Calculated properties

N2O/(2×2)-O/Ru(0001) with a quarter monolayer of hcp-site O, undissociated, 0.99 molecules/nm² | rev-vdW-DF2 (remark: at best metastable, as a reacted form is lower in r2SCAN+rVV10) | d_min(N_ads-Ru_surf): 2.03 Å